First-principles data

We ran PBEsol (partly with r2SCAN force constants) + T-matrix and Boltzmann transport on substitutional As on the Zn site (As_Zn) in cubic ZnSe (defect charge +1, concentration 1e20 cm⁻³, carrier-phonon scattering not included) (remark: the same calculation in r2SCAN missed its lab check on dopants that give free carriers; the defect's scattering is probably a little low; from a small supercell, whose images affect the defect strongly) and found that its lattice thermal conductivity (LTC) at T = 200 K is 15.6 W/(m K), its lattice thermal conductivity (LTC) at T = 400 K is 8.60 W/(m K) and its lattice thermal conductivity (LTC) at T = 600 K is 5.81 W/(m K). When substitutional Ca on the C site (Ca_C) in 4H-SiC (4H structure, off-center Ca_C(h) with charge +2 at 1 × 10²⁰ cm⁻³, phonon scattering by carriers excluded, direction-averaged) is calculated with HSE06 (partly with r2SCAN force constants) + T-matrix and Boltzmann transport (remark: the same calculation in r2SCAN missed its lab check on dopants that give free carriers; the defect's scattering is probably a little low; may not be converged in the phonon mesh; rough, as its electronic state depends on the k-points), the lattice thermal conductivity (LTC) at T = 200 K is 234 W/(m K), the lattice thermal conductivity (LTC) at T = 400 K is 113 W/(m K) and the lattice thermal conductivity (LTC) at T = 600 K is 80.5 W/(m K). When Bi on As's site in zinc-blende InAs (F-43m) (neutral, 1e20 defects/cm³) is calculated with r2SCAN + T-matrix and Boltzmann transport (remark: this method missed its lab check; the host's gap nearly or wholly closes in this functional), the lattice thermal conductivity (LTC) at T = 200 K is 19.0 W/(m K), the lattice thermal conductivity (LTC) at T = 400 K is 10.3 W/(m K) and the lattice thermal conductivity (LTC) at T = 600 K is 6.99 W/(m K). When a Fe interstitial (Fe_i) in alpha-Al2O3 (R-3c) (defect conc. 1E20/cm3, q = +1, 3 unpaired e⁻, directional avg., excl. free-carrier scattering) is calculated with r2SCAN + T-matrix and Boltzmann transport (remark: this method missed its lab check on dopants that give free carriers; the defect's scattering is probably a little low; leaves out scattering by the defect's spin or reorientation), the lattice thermal conductivity (LTC) at T = 200 K is 45.1 W/(m K), the lattice thermal conductivity (LTC) at T = 400 K is 21.1 W/(m K) and the lattice thermal conductivity (LTC) at T = 600 K is 14.6 W/(m K). When an Al interstitial (Al_i) in rhombohedral zinc indium gallium oxide ZnInGaO4 (R3m) (ordered approximant, 1e20 defects/cc, each with charge +3, excl. free-carrier scattering, directional avg.) is calculated with HSE06 (partly with r2SCAN force constants) + T-matrix and Boltzmann transport (remark: the same calculation in r2SCAN missed its lab check on dopants that give free carriers; the defect's scattering is probably a little low; the real, disordered material conducts heat much less well), the lattice thermal conductivity (LTC) at T = 200 K is 22.1 W/(m K), the lattice thermal conductivity (LTC) at T = 400 K is 11.6 W/(m K) and the lattice thermal conductivity (LTC) at T = 600 K is 8.08 W/(m K). We ran PBEsol (partly with r2SCAN force constants) + T-matrix and Boltzmann transport on substitutional Ce on the Al site (Ce_Al) in 2H-AlN (uncharged, 1 unpaired spin per defect, 1×10^20 defects per cm³, mean over directions) (remark: the same calculation in r2SCAN missed its lab check; leaves out scattering by the defect's spin or reorientation; sensitive to a small gap between the defect's levels) and found that its lattice thermal conductivity (LTC) at T = 200 K is 129 W/(m K), its lattice thermal conductivity (LTC) at T = 400 K is 84.9 W/(m K) and its lattice thermal conductivity (LTC) at T = 600 K is 63.4 W/(m K). When interstitial Ni in zinc-blende InP (F-43m) (charge +1, 1 unpaired electron, no free-carrier scattering, 1e20 defects/cm³) is calculated with PBEsol (partly with r2SCAN force constants) + T-matrix and Boltzmann transport (remark: the same calculation in r2SCAN missed its lab check on dopants that give free carriers; the defect's scattering is probably a little low; leaves out scattering by the defect's spin or reorientation; from a small supercell, whose images affect the defect strongly; sensitive to a small gap between the defect's levels), the lattice thermal conductivity (LTC) at T = 200 K is 28.5 W/(m K), the lattice thermal conductivity (LTC) at T = 400 K is 15.7 W/(m K) and the lattice thermal conductivity (LTC) at T = 600 K is 10.8 W/(m K). We ran HSE06 (partly with r2SCAN force constants) + T-matrix and Boltzmann transport on substitutional Sr on the Ga site (Sr_Ga) in β-Ga2O3 (C2/m) (q = -1 defects on Ga(oct) sites at 1E20/cm³, excl. free-carrier scattering, directional avg.) (remark: the same calculation in r2SCAN missed its lab check on dopants that give free carriers; the defect's scattering is probably a little low) and found that its lattice thermal conductivity (LTC) at T = 200 K is 19.0 W/(m K), its lattice thermal conductivity (LTC) at T = 400 K is 9.67 W/(m K) and its lattice thermal conductivity (LTC) at T = 600 K is 6.66 W/(m K). When substitutional C on the Al site (C_Al) in zinc-blende AlSb (defect charge -1, concentration 1e20 cm⁻³, carrier-phonon scattering not included) is calculated with PBEsol (partly with r2SCAN force constants) + T-matrix and Boltzmann transport (remark: the same calculation in r2SCAN missed its lab check on dopants that give free carriers; the defect's scattering is probably a little low; from a small supercell, whose images affect the defect strongly), the lattice thermal conductivity (LTC) at T = 200 K is 36.1 W/(m K), the lattice thermal conductivity (LTC) at T = 400 K is 19.8 W/(m K) and the lattice thermal conductivity (LTC) at T = 600 K is 13.3 W/(m K). When an As interstitial (As_i) in wurtzite BeO (P6_3mc) (charge state +3, free-carrier scattering neglected, defect concentration 1 × 10²⁰ cm⁻³, directionally averaged) is calculated with HSE06 (partly with r2SCAN force constants) + T-matrix and Boltzmann transport (remark: the same calculation in r2SCAN missed its lab check on dopants that give free carriers; the defect's scattering is probably a little low), the lattice thermal conductivity (LTC) at T = 200 K is 124 W/(m K), the lattice thermal conductivity (LTC) at T = 400 K is 85.9 W/(m K) and the lattice thermal conductivity (LTC) at T = 600 K is 69.7 W/(m K). We ran HSE06 (partly with r2SCAN force constants) + T-matrix and Boltzmann transport on substitutional Ta on the Al site (Ta_Al) in zinc-blende AlAs (defect charge +2, concentration 1e20 cm⁻³, carrier-phonon scattering not included) (remark: the same calculation in r2SCAN missed its lab check on dopants that give free carriers; the defect's scattering is probably a little low; from a small supercell, whose images affect the defect strongly) and found that its lattice thermal conductivity (LTC) at T = 200 K is 32.5 W/(m K), its lattice thermal conductivity (LTC) at T = 400 K is 20.8 W/(m K) and its lattice thermal conductivity (LTC) at T = 600 K is 15.9 W/(m K). When substitutional Mn on the In site (Mn_In) in cubic In2O3 (C2 In site, charge state +1, 3 unpaired electrons, phonon scattering by free carriers neglected, 1e20 cm⁻³ defects) is calculated with PBEsol (partly with r2SCAN force constants) + T-matrix and Boltzmann transport (remark: the same calculation in r2SCAN missed its lab check on dopants that give free carriers; the defect's scattering is probably a little low; leaves out scattering by the defect's spin or reorientation), the lattice thermal conductivity (LTC) at T = 200 K is 19.4 W/(m K), the lattice thermal conductivity (LTC) at T = 400 K is 8.70 W/(m K) and the lattice thermal conductivity (LTC) at T = 600 K is 5.86 W/(m K). We ran r2SCAN + T-matrix and Boltzmann transport on a Mg interstitial (Mg_i) in rutile GeO2 (charge state +2, free-carrier scattering neglected, defect concentration 1 × 10²⁰ cm⁻³, directionally averaged) (remark: this method missed its lab check on dopants that give free carriers; the defect's scattering is probably a little low) and found that its lattice thermal conductivity (LTC) at T = 200 K is 49.7 W/(m K), its lattice thermal conductivity (LTC) at T = 400 K is 26.0 W/(m K) and its lattice thermal conductivity (LTC) at T = 600 K is 18.0 W/(m K). When substitutional Mg on the Sn site (Mg_Sn) in rutile SnO2 (1×10²⁰ defects per cm³ in the -1 charge state, 1 unpaired spin each, without phonon-carrier scattering, isotropic average) is calculated with r2SCAN + T-matrix and Boltzmann transport (remark: this method missed its lab check on dopants that give free carriers; the defect's scattering is probably a little low; leaves out scattering by the defect's spin or reorientation; the change in the bonds probably reaches beyond the atoms calculated; sensitive to a small gap between the defect's levels), the lattice thermal conductivity (LTC) at T = 200 K is 46.9 W/(m K), the lattice thermal conductivity (LTC) at T = 400 K is 24.9 W/(m K) and the lattice thermal conductivity (LTC) at T = 600 K is 17.1 W/(m K). When substitutional Pd on the Mg site (Pd_Mg) in rock-salt MgO (1×10^20 uncharged defects per cm³, each with 2 unpaired electrons) is calculated with r2SCAN + T-matrix and Boltzmann transport (remark: this method missed its lab check; leaves out scattering by the defect's spin or reorientation), the lattice thermal conductivity (LTC) at T = 200 K is 58.7 W/(m K), the lattice thermal conductivity (LTC) at T = 400 K is 31.3 W/(m K) and the lattice thermal conductivity (LTC) at T = 600 K is 20.6 W/(m K). We ran HSE06 (partly with r2SCAN force constants) + T-matrix and Boltzmann transport on a substitutional Te impurity (Te_C) in cubic diamond (C) (q = +1, 1 unpaired spin, defect density 1e20 cm⁻³, without phonon-carrier scattering) (remark: the same calculation in r2SCAN missed its lab check on dopants that give free carriers; leaves out scattering by the defect's spin or reorientation; from a small supercell, whose images affect the defect strongly) and found that its lattice thermal conductivity (LTC) at T = 200 K is 390 W/(m K), its lattice thermal conductivity (LTC) at T = 400 K is 346 W/(m K) and its lattice thermal conductivity (LTC) at T = 600 K is 344 W/(m K).